Simulation summary

bare (100) face of copper, reaction [C6H6N]* + MoCl5 → Cl* + [C6H6N]MoCl4* at a full inhibitor layer of aniline (bound by aniline → C6H6N* + ½ H2; 3.9 per nm²), 1.01 nm² supercell / optB88-vdW//r2SCAN+rVV10 (remark: not checked against measurements) / reaction energy (from the separated reactants to the adsorbed products): -1.64 eV
bare (110) face of tungsten, reaction [C8H17S]* + HfCl4 → Cl* + [C8H17S]HfCl3* at a full inhibitor layer of 1-octanethiol (bound by OctSH → C8H17S* + ½ H2; 6.1 per nm²), less one molecule per cell,, 1.48 nm² supercell / r2SCAN+rVV10 / Bader charge of the reacting W atom at the transition state: 0.17 e / Bader charge of the reacting S atom at the transition state: -0.66 e / Bader charge of the reacting Hf atom at the transition state: 2.08 e / Bader charge of the reacting Cl atom at the transition state: -0.66 e
bare (0001) face of ruthenium, reaction [C4H10O3Si]H* + Hf(NMe2)4 → [C4H10O3Si]Hf(NMe2)3* + HNMe2 (Hf(NMe2)4 = tetrakis(dimethylamido)hafnium) at a full inhibitor layer of butyltrihydroxysilane (bound by Si(nBu)(OH)3 → SiC4H11O3* + ½ H2; 5.1 per nm²), less one molecule per cell,, surface cell area 1.57 nm², p = 10 Pa / transition-state theory on r2SCAN+rVV10 (remark: not checked against measurements; a product has no bond to the surface, and might desorb; the reference layer relaxed to a lower form; with estimated vibrations) / log10 of the reverse rate constant in s⁻¹ (250 °C): 3.2
a-HfO$_{2}$ slab with 6.7 surface OH per nm², tris(cyclopentadienyl)lanthanum adsorbed on a full inhibitor layer of butanethiol (bound by BuSH + OH* → C4H9S* + H2O; 3.3 per nm²), less one molecule per cell,, 1.19 nm² supercell / transition-state theory on rev-vdW-DF2//r2SCAN+rVV10 (remark: not checked against measurements; one patch of a glass that a learned potential made; with estimated vibrations) / Arrhenius activation energy of molecular desorption (250 °C): 1.29 eV / log10 of the rate constant of molecular desorption in s⁻¹ (150 °C): 3.8 / log10 of the rate constant of molecular desorption in s⁻¹ (250 °C): 6.8 / log10 of the rate constant of molecular desorption in s⁻¹ (350 °C): 8.8